1. bare, unpassivated ($\bar{1}$11) surface of the monoclinic polymorph of HfO$_{2}$, C atom (bonded to 3 H and O) of intact adsorbed SiMe3(OMe), coverage 0.76 × 10¹⁴ cm⁻²: r2SCAN on r2SCAN+rVV10 geometries Bader effective charge of carbon in the ground state 0.42 e, Bader charge on C in the core-hole state, including the charge of the hole -0.62 e, Bader electron gain ΔN of the adsorbate in response to core ionization (overestimates the transferred charge) 0.11
2. (101) face of alpha-cristobalite SiO$_{2}$ with 2.4 O-bound trimethylsilyl groups and 2.4 OH groups per square nanometre, C atom (in a molecule with no bond to the surface; bonded to 3 C and Hf; one of 2 alike) of intact adsorbed Hf(MeCp)2Me(OMe), coverage 0.61 × 10¹⁴ cm⁻²: r2SCAN on r2SCAN+rVV10 geometries (remark: one of several forms of this termination) Bader effective charge of carbon in the ground state -0.07 e, Bader charge on C in the core-hole state, including the charge of the hole -1.25 e, Bader electron gain ΔN of the adsorbate in response to core ionization (overestimates the transferred charge) 0.04, range (max − min) of C 1s shifts over like atoms in the initial-state approximation 0.11 eV
3. p(2×2)-O/Pt(111) (0.25 ML, fcc hollow), C atom (in C9H15Pt; bonded to 3 H and Pt; 4.4 Å above the adsorbate-free surface's top heavy atom; one of 2 alike) of the adsorbed product of the step Pt(MeCp)Me3 → C9H15Pt* + H* (Pt(MeCp)Me3 dissociates at a C-H bond of the ring's methyl), coverage 0.94 × 10¹⁴ cm⁻²: r2SCAN on r2SCAN+rVV10 geometries (remark: the program warned about the relaxation's electronic state; the product may have lower forms) Bader effective charge of carbon in the ground state -0.10 e, range (max − min) of C 1s shifts over like atoms in the initial-state approximation 0.14 eV
4. bare GaAs(110), C atom (bonded to 3 F and C; C-F 1.33 to 1.36 Å, C-C 1.53 Å) of intact adsorbed hexafluoroacetylacetone (enol), coverage 0.74 per nm²: r2SCAN on r2SCAN+rVV10 geometries Bader effective charge of carbon in the ground state 1.85 e
5. clean Ge(100)-p(2×2) surface with asymmetric dimers, C atom (bonded to H and 2 C, and to Ge of the surface) of intact adsorbed Pt(MeCp)Me3, coverage 0.78 × 10¹⁴ cm⁻²: r2SCAN on r2SCAN+rVV10 geometries (remark: partly dissociated, with a bond stretched by over 18%; at best metastable, as a reacted form is lower) Bader effective charge of carbon in the ground state -0.30 e, Bader charge on C in the core-hole state, including the charge of the hole -1.21 e, Bader electron gain ΔN of the adsorbate in response to core ionization (overestimates the transferred charge) 0.44
6. pristine TiN(100), C atom (bonded to 2 H, N and C) of intact adsorbed HNEtMe, coverage 0.86 × 10¹⁴ cm⁻²: r2SCAN on r2SCAN+rVV10 geometries Bader effective charge of carbon in the ground state 0.34 e
7. bare TiSi$_{2}$ (001) substrate (C54 phase), C atom (bonded to 3 H and N; C-N 1.43 Å) of intact adsorbed W(NtBu)2(NMe2)2, coverage 0.64 × 10¹⁴ cm⁻²: r2SCAN on r2SCAN+rVV10 geometries (remark: the thin slab distorts; the surface is metastable, as it has a lower form; partly dissociated, with a bond stretched by over 18%; a bond of the surface opens) Bader effective charge of carbon in the ground state 0.38 e, Bader charge on C in the core-hole state, including the charge of the hole -0.76 e, Bader electron gain ΔN of the adsorbate in response to core ionization (overestimates the transferred charge) 0.58
8. hydroxylated bixbyite In2O3(111), with 3.4 bridging OH per nm², C atom (in C2H6GaO; bonded to 2 H, C and Ga) of the adsorbed product of the step O-GaEt2* + H2O → O-GaEt(OH)* + C2H6 (earlier: GaEt3 binds at O-H and loses Et as C2H6), coverage 0.56 per nm²: r2SCAN on r2SCAN+rVV10 geometries (remark: the product may have lower forms) Bader effective charge of carbon in the ground state -0.38 e, Bader charge on C in the core-hole state, including the charge of the hole -1.17 e, Bader electron gain ΔN of the adsorbate in response to core ionization (overestimates the transferred charge) 0.17
9. O(2×2)/Ru(0001) surface with hcp-site O at 1/4 ML coverage, C atom (bonded to 3 H and C; C-C 1.53 Å; one of 3 alike) of intact adsorbed Hf(NEtMe)4, coverage 0.57 × 10¹⁴ cm⁻²: r2SCAN on r2SCAN+rVV10 geometries Bader effective charge of carbon in the ground state -0.03 e, range (max − min) of C 1s shifts over like atoms in the initial-state approximation 0.16 eV
10. clean NiSi(010) surface (indexed in Pnma with b as the shortest axis), C atom (in C3H9Si; bonded to 3 H and Si; one of 3 alike) of reacted SiMe3(NHSiMe3) (split into C3H9Si (on Si) and C3H10NSi (on Si)), coverage 0.44 × 10¹⁴ cm⁻²: r2SCAN on r2SCAN+rVV10 geometries (remark: the thin slab distorts; the surface is metastable, as it has a lower form; other products may be lower) Bader effective charge of carbon in the ground state -0.76 e, Bader charge on C in the core-hole state, including the charge of the hole -1.40 e, Bader electron gain ΔN of the adsorbate in response to core ionization (overestimates the transferred charge) 0.72, range (max − min) of C 1s shifts over like atoms in the initial-state approximation 0.13 eV
11. pristine MgO(100), C atom (bonded to 2 F and C) of intact adsorbed hexafluorobutadiene, coverage 0.71 × 10¹⁴ cm⁻²: r2SCAN on r2SCAN+rVV10 geometries (remark: at best metastable, as a reacted form is lower) Bader effective charge of carbon in the ground state 1.04 e
12. 4H-SiC, Sc$_\text{Si}$-C$_\text{i}$, 4H polytype, charge -1, on the Si site with 4 C at 1.88 to 1.89 Å and the C site with 4 Si at 1.89 Å, atom: C with 1 C at 1.35 Å, 1 Si at 1.72 Å and 1 Sc at 2.10 Å, part of the defect: DFT-r2SCAN ground-state partial charge on carbon from Bader analysis -1.22 e
13. clean Mo(110) surface, C atom (bonded to H, 2 C and Pt, and to Mo of the surface) of intact adsorbed Pt(MeCp)Me3, coverage 0.89 × 10¹⁴ cm⁻²: r2SCAN on r2SCAN+rVV10 geometries (remark: partly dissociated, with a bond stretched by over 18%) Bader effective charge of carbon in the ground state -0.27 e, Bader charge on C in the core-hole state, including the charge of the hole -1.10 e, Bader electron gain ΔN of the adsorbate in response to core ionization (overestimates the transferred charge) 0.84
14. Si(100)-(2×1), with one Cl on each dimer atom, C atom (in CH2; bonded to 2 H, and to 2 Si of the surface) of reacted CH2 (inserted into a surface Si-Si bond), coverage 0.85 per nm²: r2SCAN on r2SCAN+rVV10 geometries (remark: other products may be lower) Bader effective charge of carbon in the ground state -1.33 e, Bader charge on C in the core-hole state, including the charge of the hole -1.69 e, Bader electron gain ΔN of the adsorbate in response to core ionization (overestimates the transferred charge) 0.47
15. SnO$_{2}$(110) (rutile, clean surface), C atom (in C5HF6O2; bonded to H and 2 C) of reacted hexafluoroacetylacetone (enol) (split into C5HF6O2 (on Sn) and H (on O)), coverage 0.78 × 10¹⁴ cm⁻²: r2SCAN on r2SCAN+rVV10 geometries (remark: other products may be lower) Bader effective charge of carbon in the ground state 0.15 e, Bader charge on C in the core-hole state, including the charge of the hole -1.22 e, Bader electron gain ΔN of the adsorbate in response to core ionization (overestimates the transferred charge) 0.23
16. bare hexagonal La2O3(0001), C atom (bonded to 3 H and C; one of 2 alike) of intact adsorbed iPrOH, coverage 0.83 per nm²: r2SCAN on r2SCAN+rVV10 geometries Bader effective charge of carbon in the ground state 0.04 e, range (max − min) of C 1s shifts over like atoms in the initial-state approximation 0.15 eV
17. bare (10$\bar{1}$0) face of beta-Si$_{3}$N$_{4}$, C atom (in C6H17HfN3; bonded to 3 H and N; 4.6 Å above the adsorbate-free surface's top heavy atom; one of 3 alike) of reacted Hf(NMe2)4 (split into C6H17HfN3 (on N and Si), H (on N) and C2H6N (on Si)), coverage 0.76 × 10¹⁴ cm⁻²: r2SCAN on r2SCAN+rVV10 geometries (remark: other products may be lower) Bader effective charge of carbon in the ground state 0.36 e, Bader charge on C in the core-hole state, including the charge of the hole -0.77 e, Bader electron gain ΔN of the adsorbate in response to core ionization (overestimates the transferred charge) 0.22, range (max − min) of C 1s shifts over like atoms in the initial-state approximation 0.28 eV